an O vacancy near the interface of nitrided SiO2 on 4H-SiC(11-20) (0.6 Å into the amorphous SiO2 from interface 1, at a site bonded to 2 Si) was studied in r2SCAN meta-GGA (remark: one site in one model; one charge is only metastable; the same calculation in HSE06 missed its lab check), where its ε(+2/+1) − E_VBM, 4H-SiC equals -0.13 eV, its ε(+2/0) − E_VBM, 4H-SiC equals -0.14 eV, its ε(+1/0) − E_VBM, 4H-SiC equals -0.14 eV and its ε(0/-1) − E_VBM, 4H-SiC equals 4.24 eV.